Calculations on Ir on Zn's site in ZnInGaO4 (R3m) (ordered model, charge +3, no free-carrier scattering, 1e20 defects/cm³) with PBEsol (partly with r²SCAN force constants) + T-matrix and Boltzmann transport (remark: the same calculation in r2SCAN missed its lab check on dopants that give free carriers; the real, disordered material conducts heat much less well) yield a mean phonon-defect scattering rate from the mass change alone (0.5 THz) of 0.024 ns⁻¹, a mean phonon-defect scattering rate from the mass change alone (1 THz) of 0.53 ns⁻¹, a mean phonon-defect scattering rate from the mass change alone (1.5 THz) of 5.3 ns⁻¹, a mean phonon-defect scattering rate from the mass change alone (2 THz) of 75 ns⁻¹, a mean phonon-defect scattering rate from the mass change alone (3 THz) of 52 ns⁻¹ and a mean phonon-defect scattering rate from the mass change alone (4 THz) of 35 ns⁻¹.